crystal & space group & method & electronic DOS in a window of about ±0.2 eV centered on the Fermi energy [states/eV per atom] \\
\hline
Pd2HfGe2 (palladium hafnium germanide) & I4/mmm, #139 & MS0 & 0.451 \\